Simulation summary

A two-dimensional (2D) nanosheet of Sn3PbO4 (uniaxial strain of +2.4% parallel to the shortest primitive vector) was studied in DFT-PBEsol (remark: doubtful), where its IP equals 4.65 eV.